formula	symmetry	method	result
cubic Mn₅GaSe₈	F4̄3m	r²SCAN	11 component of the elastic stiffness tensor in Voigt notation 74.6 GPa; 12 component of the elastic stiffness tensor in Voigt notation 58.2 GPa; 44 component of the elastic stiffness tensor in Voigt notation 31.1 GPa
monoclinic La₆ZnAl₃	P2₁/m	r²SCAN	44 component of the elastic stiffness tensor in Voigt notation 11.6 GPa; 55 component of the elastic stiffness tensor in Voigt notation 13.9 GPa; 66 component of the elastic stiffness tensor in Voigt notation 26.9 GPa; 15 component of the elastic stiffness tensor in Voigt notation -10.0 GPa; 25 component of the elastic stiffness tensor in Voigt notation 3.7 GPa; 35 component of the elastic stiffness tensor in Voigt notation -3.0 GPa
hexagonal Nb₄C₂PS	P6̄m2	r²SCAN	11 component of the elastic stiffness tensor in Voigt notation 351 GPa; 12 component of the elastic stiffness tensor in Voigt notation 110 GPa; 13 component of the elastic stiffness tensor in Voigt notation 163 GPa; 33 component of the elastic stiffness tensor in Voigt notation 367 GPa; 44 component of the elastic stiffness tensor in Voigt notation 145 GPa
B20 nickel monosilicide	P2₁3	r²SCAN	11 component of the elastic stiffness tensor in Voigt notation 235 GPa; 12 component of the elastic stiffness tensor in Voigt notation 187 GPa; 44 component of the elastic stiffness tensor in Voigt notation 70.4 GPa
quaternary Heusler MnCoNiAl	-	r²SCAN	11 component of the elastic stiffness tensor in Voigt notation 275 GPa; 12 component of the elastic stiffness tensor in Voigt notation 136 GPa; 44 component of the elastic stiffness tensor in Voigt notation 154 GPa
tetragonal NiCu₃	P4/mmm	r²SCAN	11 component of the elastic stiffness tensor in Voigt notation 278 GPa; 12 component of the elastic stiffness tensor in Voigt notation 100 GPa; 13 component of the elastic stiffness tensor in Voigt notation 162 GPa; 33 component of the elastic stiffness tensor in Voigt notation 215 GPa; 44 component of the elastic stiffness tensor in Voigt notation 104 GPa; 66 component of the elastic stiffness tensor in Voigt notation 36.4 GPa
Cu3Mn2F12·12H2O	P-1	r2SCAN+U	45 component of the elastic stiffness tensor in Voigt notation -0.9 GPa; 46 component of the elastic stiffness tensor in Voigt notation 1.0 GPa; 56 component of the elastic stiffness tensor in Voigt notation -0.2 GPa
tetragonal YAg₂Si₂	I4/mmm	r²SCAN	11 component of the elastic stiffness tensor in Voigt notation 171 GPa; 12 component of the elastic stiffness tensor in Voigt notation 67.2 GPa; 13 component of the elastic stiffness tensor in Voigt notation 74.3 GPa; 33 component of the elastic stiffness tensor in Voigt notation 181 GPa; 44 component of the elastic stiffness tensor in Voigt notation 70.1 GPa; 66 component of the elastic stiffness tensor in Voigt notation 53.5 GPa
ThSe2I2	C2/m	r2SCAN+rVV10	46 component of the elastic stiffness tensor in Voigt notation -0.7 GPa
LaYCo2	Amm2	r²SCAN	44 component of the elastic stiffness tensor in Voigt notation 27.3 GPa; 55 component of the elastic stiffness tensor in Voigt notation 24.2 GPa; 66 component of the elastic stiffness tensor in Voigt notation 26.6 GPa
monoclinic C₈H₁₀CdClN₅O₂S₂	P2₁	r2SCAN+rVV10	44 component of the elastic stiffness tensor in Voigt notation 11.2 GPa; 55 component of the elastic stiffness tensor in Voigt notation 8.5 GPa; 66 component of the elastic stiffness tensor in Voigt notation 14.9 GPa; 15 component of the elastic stiffness tensor in Voigt notation -0.9 GPa; 25 component of the elastic stiffness tensor in Voigt notation -3.7 GPa; 35 component of the elastic stiffness tensor in Voigt notation 0.5 GPa
olivine-type LiInSiO₄	-	r²SCAN	11 component of the elastic stiffness tensor in Voigt notation 200 GPa; 12 component of the elastic stiffness tensor in Voigt notation 74.3 GPa; 13 component of the elastic stiffness tensor in Voigt notation 63.8 GPa; 22 component of the elastic stiffness tensor in Voigt notation 210 GPa; 23 component of the elastic stiffness tensor in Voigt notation 56.3 GPa; 33 component of the elastic stiffness tensor in Voigt notation 213 GPa
triclinic C₁₀H₈CdClN₃S	P1̄	r2SCAN+rVV10	24 component of the elastic stiffness tensor in Voigt notation 5.5 GPa; 25 component of the elastic stiffness tensor in Voigt notation 2.3 GPa; 26 component of the elastic stiffness tensor in Voigt notation 2.7 GPa; 34 component of the elastic stiffness tensor in Voigt notation -0.3 GPa; 35 component of the elastic stiffness tensor in Voigt notation -0.1 GPa; 36 component of the elastic stiffness tensor in Voigt notation 0.4 GPa
orthorhombic Li₈Pr₇Ge₁₀	Cmmm	r²SCAN	44 component of the elastic stiffness tensor in Voigt notation 53.7 GPa; 55 component of the elastic stiffness tensor in Voigt notation 64.7 GPa; 66 component of the elastic stiffness tensor in Voigt notation 38.4 GPa
Hf4BiSbP2	P-6m2	r²SCAN	11 component of the elastic stiffness tensor in Voigt notation 189 GPa; 12 component of the elastic stiffness tensor in Voigt notation 79.2 GPa; 13 component of the elastic stiffness tensor in Voigt notation 94.5 GPa; 33 component of the elastic stiffness tensor in Voigt notation 211 GPa; 44 component of the elastic stiffness tensor in Voigt notation 112 GPa
GaAl2P3	Cc	r²SCAN	46 component of the elastic stiffness tensor in Voigt notation -14.9 GPa